## ScMg<sub>2</sub>Au<sub>2</sub> [#59]
r2SCAN meta-GGA results
number of electrons in occupied 3d states per Sc atom: 2.0
occupied Sc 3d band center relative to the Fermi level: -2.17 eV
number of electrons in occupied 5d states per Au atom: 9.7
occupied Au 5d band center relative to the Fermi level: -5.17 eV

## K<sub>2</sub>LiLuSb<sub>2</sub> [#72]
r²SCAN+rVV10 results
mean Bader effective charge Q<sub>B</sub> of K: 0.76 e
mean Bader effective charge Q<sub>B</sub> of Li: 0.87 e
mean Bader effective charge Q<sub>B</sub> of Lu: 1.55 e
mean Bader effective charge Q<sub>B</sub> of Sb: -1.97 e

## Cr<sub>3</sub>FeAl<sub>2</sub> [#99]
r2SCAN meta-GGA results
imaginary dielectric function ε<sub>2</sub> (interband only) at 3 eV: 19
imaginary dielectric function ε<sub>2</sub> (interband only) at 5 eV: 9.5

## Nb<sub>3</sub>V<sub>3</sub>Sb<sub>2</sub> [#25]
r2SCAN meta-GGA results
remark: metallic, and in good metals electrons carry most of the heat
Pugh's ductility index (B/G): 2.18
longitudinal wave speed c<sub>L</sub>: 5.87 km/s
shear sound velocity: 3.14 km/s
mean sound velocity v<sub>m</sub>: 3.50 km/s
Debye temperature: 408 K
minimum phonon thermal conductivity: 1.0 W/mK

## Mn<sub>6</sub>OF<sub>11</sub> [#8]
r²SCAN+U results
Curie point: 38 K
magnetic ordering temperature in the mean-field approximation: 196 K
Curie–Weiss temperature: 33 K
magnon band width: 52 meV
spin-wave stiffness constant D: 25 meV Å²
magnetic exchange stiffness (A<sub>ex</sub>): 0.39 pJ/m

## Rb<sub>2</sub>VCl<sub>4</sub>F<sub>2</sub> [#12]
r²SCAN+U+rVV10 results
hole eff. mass (b direction): 9.3 m₀
effective mass of holes along c*: 12 m₀
m<sub>h</sub>* (∥ a): 48 m₀

## La5Au2Zn [I4/mcm]
r2SCAN meta-GGA results
logarithmic derivative of the magnetic moment with respect to volume: 5.51
K: 37.2 GPa

## YTiAu<sub>4</sub> [#123]
r2SCAN meta-GGA results
average atomic basin volume of yttrium from Bader analysis: 13.8 Å^3
average atomic basin volume of titanium from Bader analysis: 10.7 Å^3
average atomic basin volume of gold from Bader analysis: 22.1 Å^3

## Y<sub>2</sub>Ru<sub>3</sub>Pt [#166]
r2SCAN meta-GGA results
Ru–Ru nearest-neighbor distance: 2.61 Å
shortest Ru–Pt distance: 2.72 Å
shortest Y–Pt distance: 3.08 Å

## Sr2HoCu2GaO7 [Ima2]
r2SCAN meta-GGA results
shear modulus: 64.5 GPa
Young's modulus E: 165 GPa
Poisson's ratio ν: 0.28
crystal density: 6.45 g/cm3
K: 122 GPa
universal anisotropy: 0.26

## Na<sub>3</sub>Cr(PO<sub>4</sub>)<sub>2</sub> [#12]
r²SCAN+U results
E<sub>form</sub>: -2.52 eV per atom

## K<sub>2</sub>TiSi<sub>6</sub>O<sub>15</sub> [#9]
r2SCAN meta-GGA results
number of electrons in occupied 3p states per K atom: 6.0
occupied K 3p band centre relative to the VBM: -11.31 eV
number of electrons in occupied 3d states per Ti atom: 1.9
occupied Ti 3d band centre relative to the VBM: -3.13 eV
number of electrons in occupied 3p states per Si atom: 0.9
occupied Si 3p band centre relative to the VBM: -4.76 eV

## Mg<sub>2</sub>Ag<sub>2</sub>Ga [#36]
r2SCAN meta-GGA results
main component V<sub>zz</sub> of the EFG tensor at Ga: 6.39 ×10²¹ V/m²
gallium electric field gradient (EFG) asymmetry parameter: 0.13
Ga NQCC (absolute value): 26.4 MHz
frequency of the uppermost Ga NQR line: 13.2 MHz

## Ni<sub>3</sub>Ti<sub>2</sub>Te<sub>3</sub>O<sub>16</sub> [#8]
r²SCAN+U results
number of electrons in occupied 5p states per Te atom: 1.3
occupied Te 5p band centre relative to the VBM: -6.69 eV
number of electrons in occupied 2p states per O atom: 4.9
occupied O 2p band centre relative to the VBM: -3.56 eV

## triclinic Rb-feldspar (RbAlSi<sub>3</sub>O<sub>8</sub>)
r²SCAN+SOC results
SOC-induced valence-band spin splitting: 0.00 meV
valence-band spin-splitting coefficient α: 0.00 eV Å
conduction band spin-splitting energy: 0.00 meV
conduction-band spin-splitting constant α: 0.00 eV Å

## Rb<sub>3</sub>AcBr<sub>6</sub> [#14]
r²SCAN+rVV10 results
occupied Br 4p band centre relative to the VBM: -0.65 eV

## Mn2FeGeN [P4/mmm]
r2SCAN meta-GGA results
logarithmic derivative of the magnetic moment with respect to volume: 0.89
K: 114 GPa

## Sr<sub>2</sub>Fe<sub>2</sub>Ge<sub>2</sub>N [#12]
r2SCAN meta-GGA results
ρλ product along the least favorable axis: 197 ×10⁻¹⁶ Ω m²

## Rh2Zn [Cm]
r2SCAN meta-GGA results
E<sub>form</sub>: -0.21 eV per atom

## CsKCaCl<sub>4</sub> [#107]
HSE06 hybrid DFT results
theoretical E<sub>g</sub>^dir: 6.42 eV
theoretical fundamental gap including spin–orbit effects: 6.29 eV

## RbPb<sub>2</sub>PuBr<sub>8</sub> [#10]
HSE06 hybrid DFT results
theoretical E<sub>g</sub>^dir: 3.38 eV

## NaFe<sub>2</sub>Br<sub>6</sub> [#5]
r²SCAN+U+rVV10 results
mean atomic volume: 30.4 Å³/atom

## Cm<sub>2</sub>SBr<sub>4</sub> [#15]
r²SCAN+rVV10 results
shortest Cm–S bond length: 2.80 Å
shortest Cm–Br bond length: 2.92 Å

## Na<sub>3</sub>Rh<sub>3</sub>GeO<sub>8</sub> [#166]
HSE06 hybrid DFT results
theoretical bandgap: 3.18 eV